Simulation summary

An O atom (neighbours Ga at 1.87 Å (which has 4 O), Ga at 1.90 Å (3 O), Zn at 2.05 Å (4 O); 2.06 Å from the defect) at an O vacancy (charge 0; the missing O was bonded to 2 Ga and 1 Zn; nearest metals Ga at 1.4 Å, Zn at 1.9 Å, Ga at 2.0 Å, Ga at 3.3 Å and Ga at 3.4 Å) in gallium zinc oxide (amorphous, 1 Ga per 1 Zn) (broadened by 1 eV, energy scale aligned to the experimental peak of ZnO) was studied in LAK with a full core hole on r2SCAN geometries (remark: not checked against measurements; a learned potential made the glass), where its σ_peak (O K-edge absorption, 1st of 2 peaks) equals 1.20 Mb and its absolute height of the 2nd of 2 peaks in the oxygen K-edge absorption spectrum equals 0.50 Mb.
Within r2SCAN with a full core hole, an O atom (neighbours Zn at 1.85 Å (which has 4 O), Zn at 1.92 Å (5 O), Zn at 2.07 Å (4 O), In at 2.13 Å (5 O)) in amorphous InGaZnO4 (cooled at 3 K/ps) (defect-free, quenched sample 6, 1 eV broadening, energy scale calibrated to ZnO's measured peak) (remark: not checked against measurements; a learned potential made the glass) is found to have a σ_peak (O K-edge absorption, 1st of 3 peaks) of 0.82 Mb, an absolute height of the 2nd of 3 peaks in the oxygen K-edge absorption spectrum of 0.87 Mb and an O K-edge NEXAFS cross section at the 3rd of 3 maxima of 0.82 Mb.